Calculated properties

CoPd$_{5}$ in No. 65; r2SCAN; elastic shear modulus 65 GPa; modulus of elasticity in tension 174 GPa
MgBe$_{3}$Te$_{4}$ in No. 31, carriers: holes; HSE06; hole effective mass along the lightest direction (HSE06, no SOC) 0.43 mₑ; maximum directional hole effective mass (HSE06, without spin–orbit coupling) 1.05 mₑ; assured valence-band density of states effective mass at the HSE06 level without spin–orbit interaction 0.76 mₑ; hole Fermi surface complexity factor (HSE06, no SOC) 1.3; assured hole Fermi surface complexity factor (HSE06, without SOC) 1.3; minimum vertical VB1–VB2 splitting near the valence band edge (HSE06, no SOC) 0.00 eV
Al$_{5}$As$_{3}$S$_{3}$ in No. 4; r²SCAN+rVV10; bulk modulus B 53 GPa
RaSiN$_{2}$ in No. 122; r²SCAN+D4; total magnetic moment per atom 0.00 Bohr magnetons per atom
LiZn$_{2}$InO$_{4}$ in No. 139; r2SCAN; mean atomic volume 10.1 A^3/atom
Sr7NdAl4Ta4O24 in P-43m, no. 215; r2SCAN; bulk modulus B 191 GPa
SrCaZr10Bi2N5 in P-4m2; r2SCAN; bulk modulus B 103 GPa
PdIn$_{7}$V$_{7}$O$_{28}$(SO$_{4}$) in No. 1; r²SCANh; mean atomic volume 13.3 A^3/atom
In5Al7N7 in P3m1, (0001) surface; PET-MAD, on structures that it relaxed and DFT didn't (remark: on the first side of (0001), next to In); H$_{2}$ dissociation barrier starting from the gas-phase molecule, with energies and relaxed structures from a machine-learned interatomic potential 1.38 eV; transition-state energy for H$_{2}$ dissociation (MLIP energies and geometries) 1.38 eV; E$_{ads}$(dissociated H$_{2}$, adjacent fragments, MLIP//MLIP) 1.01 eV
(11$\bar{2}$2) AcAu$_{2}$ surface in No. 191; r²SCAN+rVV10; work function Φ 3.14 eV
(221) YB$_{4}$ surface in No. 127; r2SCAN; work function Φ 3.99 eV; vs observed: YB4 (phase not stated): work function 3.45 eV (1890 K, effective work function, approximate, thermionic emission)
NdRuSi$_{2}$ in No. 11; r2SCAN; formation energy per atom -0.90 eV atom⁻¹
(111) YZrPt$_{2}$ surface in No. 38; r2SCAN; surface energy γ 1.30 J/m^2
Ruddlesden-Popper Ba2SnO4 in I4/mmm; HSE06; computed energy band gap 4.37 eV
NaCo7F16 in I422; r²SCAN+U; formation energy per atom -2.33 eV atom⁻¹
chalcopyrite MgSiSb$_{2}$; DD-RSH-CAM with spin-orbit coupling; computed energy band gap 1.31 eV